Simulation summary

formula; space group; case; method; result
C38-type MnAlGe; -; Ga_Al center, 1 out of 8; rev-vdW-DF2; "density of electronic states g(E) within roughly 0.4 eV on either side of the Fermi level 0.539 states/eV per atom; spin polarisation of the electronic states near the Fermi level -17.90 %; total magnetic moment per cell 16.42 μ_B; largest on-site spin moment 2.096 μ_B"
Cd4ZnTe5(100) slab; I-4; t_film = 5.1 Å; r2SCAN; surface formation energy 0.42 J/m²
Sr3SSe2(11-20) slab; P-3m1; t_film = 6.5 Å; PET-OMat-S+D3(BJ) (machine-learned potential); surface formation energy 0.98 J/m²
TaMnPt2; I4/mmm; -; r2SCAN; magnetization M 0.76 Bohr magnetons per atom